{"compound": "CaH2S2", "space_group": "P-3m1, no. 164", "method": "LDA", "atomic volume [Å³ per atom]": 17.3}